Computed values

[r²SCAN] LaC8 [#191], (10-11) surface, 6.3 Å film: N(E) within ~0.2 eV of EF = 0.159 states/eV per atom
[HISS+SOC] CsBr2 [#139], (110) surface, 6.9 Å film: computed minimum direct band gap = 3.644 eV
[GGA-PBEsol] double perovskite Sr2CoNbO6 [#225], neutral O self-interstitial (O_{i}), 40-atom cell: computed widest band gap in the vicinity of the Fermi level = 0.535 eV, computed energy gap between occupied and unoccupied states = 0.535 eV
[r²SCAN] Y2PdGe2 [P4/mbm], neutral Pd-on-Y antisite, 30-atom cell: N(E) within ~0.4 eV of EF = 0.517 states/eV per atom
[PET-OMat-S (machine-learned potential)] wurtzite GaN [P63mc], Te substituting for Ga, 1 in 18: ΔE_sub = 5.77 eV
[r²SCAN] YIr4B4 [#86], S at the B position (S_{B}), 1 in 16: N(E) within ~0.4 eV of EF = 0.296 states/eV per atom
[GGA-PBEsol] HfTiN [#12]: N(E) within ~0.2 eV of EF = 0.671 states/eV per atom, arithmetic mean of the Voigt and Reuss shear moduli = 92.47 GPa, Young's modulus (Voigt–Reuss–Hill average) = 237.6 GPa, νH = 0.284, longitudinal sound velocity vl (polycrystalline) = 5.611 km/s, S-wave velocity of the polycrystalline material = 3.079 km/s
[GGA-PBEsol] Ce2Ru2Al [#64]: computed band gap = 0.00 eV